α-Fe (110) surface, slab thickness = 9.9 Å | r²SCAN | net magnetization 2.74 μB/atom
PdNi₄Cu₄ (001) surface (I4/mmm, no. 139), slab thickness = 7.1 Å | GGA-PBEsol | net magnetization 0.23 μB/atom
BaMnCoP₂, (100) thin film, ~8 Å thick, outermost Mn replaced by Cu | r²SCAN (remark: doubtful) | net magnetization 0.11 μB/atom
PrIr₂Ge₂ (100) surface (P4/nmm, no. 129), slab thickness = 4.2 Å | GGA-PBEsol | net magnetization 0.37 μB/atom
ScU₃Co₆Ge₂ (P3m1, no. 156) | r²SCAN (remark: doubtful) | net magnetization 0.28 μB/atom
CoCu₇ (010) surface (P2₁/m, no. 11), slab thickness = 5.0 Å | HSEsol (remark: doubtful: the result may owe much to the strain of another method's geometry) | net magnetization 0.26 μB/atom
FeCoB₂ (Pmc2₁, no. 26) | GGA-PBEsol | net magnetization 0.25 μB/atom
NiAu (110) surface (P4/nmm, no. 129), slab thickness = 8.0 Å | GGA-PBEsol | net magnetization 0.31 μB/atom
RuCo₃Cu (112̄0) surface (R3m, no. 160), slab thickness = 7.6 Å | BEEF-vdW | net magnetization 1.06 μB/atom
Ru₃Co₃Cu₂ (Pmm2, no. 25) | HSE | net magnetization 1.19 μB/atom
FeCoSi (101̄0) surface (P6̄2m, no. 189), slab thickness = 10.1 Å | HISS (remark: doubtful: the run may have ended in a false, metastable or unconverged electronic or spin state) | net magnetization 1.33 μB/atom
Mg₂NiO₃ (112̄0) surface (P3̄m1, no. 164), slab thickness = 7.5 Å | r²SCAN+rVV10 | net magnetization 0.33 μB/atom
Hf₆Fe₅Co (001) surface (Immm, no. 71), slab thickness = 13.2 Å | GGA-PBEsol | net magnetization 0.09 μB/atom
NiWO₄ (010) surface (P2₁/c, no. 14), slab thickness = 9.3 Å | GGA-PBEsol | net magnetization 0.33 μB/atom
Fe8Ga (Immm) | HISS | net magnetization 2.46 μB/atom
Fe₂NiB₂ (Immm, no. 71) | r²SCAN | net magnetization 0.89 μB/atom
RhNi3 (Pm-3m) | rVV10 | net magnetization 0.70 μB/atom
Ti₃Co₂Ru₂Al (C2/m, no. 12) | GGA-PBEsol | net magnetization 0.10 μB/atom
Co₄CuGa₅ (110) surface (P4/mmm, no. 123), slab thickness = 8.0 Å | r²SCAN | net magnetization 0.32 μB/atom
L12 CrCo₃ | r²SCAN+rVV10 (remark: doubtful: the cells may be in different spin or electronic states, so their differences needn't come from the stated change) | net magnetization 1.14 μB/atom
MnFeAu₄Pd₃ (Cm, no. 8) | HSE03 | net magnetization 0.94 μB/atom
MnAu₃, (100) thin film, ~8 Å thick, outermost Au replaced by Pd | r²SCAN | net magnetization 1.19 μB/atom
RuCo₄Ni (110) surface (Amm2, no. 38), slab thickness = 6.4 Å | GGA-PBEsol | net magnetization 1.19 μB/atom
MnNi₃Ga (110) surface (C2/c, no. 15), slab thickness = 7.8 Å | SOGGA | net magnetization 0.79 μB/atom